Calculated properties

Formula	Space group	Case	Functional	Remark	Heat of formation [eV atom⁻¹]
V18CuNi2P3	P3	-	SevenNet-l3i5 (machine-learned potential)	doubtful: it includes the strain energy of another functional's geometry	-0.35
ordered KSbS0.5Se1.5	P1	-	PET-OMat-S (machine-learned potential)	-	-0.72
TiTa2Ru5Al2	P4/mmm	-	r2SCAN+rVV10	-	-0.70
CsRbLiSb	P21/m	-	revTPSS	-	-0.49
ordered Al0.5In0.5As0.25Sb0.75	C2	-	MACE-MPA-0 (machine-learned potential)	-	-0.18
In2SnSe	I-42d	-	PET-OMat-S+D3(BJ) (machine-learned potential)	-	-0.17
Pd4Ag	Immm	-	hybrid DFT (HSE06)	doubtful: it includes the strain energy of another functional's geometry	-0.04
VCr2Pt8	Immm	-	DFT-PBEsol	-	-0.23
CaRuRhC2	I-4m2	-	r2SCAN+SOC	-	0.02
Mn2SSe2	R-3m	sheet, 1 layer	DFT (LDA)	-	-0.33
HfPdAu2	Pmmn	-	DFT (r2SCAN)	-	-0.65
PdPt2Si2	P4/mbm	-	DFT (LDA)	doubtful: it includes the strain energy of another functional's geometry	-0.52
2H-barium nickel trioxide	P63/mmc	-	DFT (r2SCAN)	-	-1.96
TaNb3Rh12	Im-3m	-	MACE-MPA-0 (machine-learned potential)	-	-0.54
Cu3VSTe3	R3m	-	DFT (LDA)	doubtful: it includes the strain energy of another functional's geometry	-0.29
Ba2Au4ZnGe3	P-4m2	-	PET-OMat-S (machine-learned potential)	-	-0.52